Simulation summary

PBEsol ΔSCF on HSE06 geometries predicts that an O atom (bonded to 1 Si at 1.65 Å and 2 Ga at 1.91 to 2.19 Å; 4.8 Å from the defect's centre; 0.8 Å into the amorphous SiO2 from the interface) at an N vacancy (charge +3; 3.4 Å into the GaN from the interface) in a stack of SiO2/GaN(1-100) interface (remark: atoms' shifts narrowly missed their lab check; one small model of the interface) has a final-state relaxation contribution to the O 1s BE shift vs. the same atom with no defect of -0.41 eV.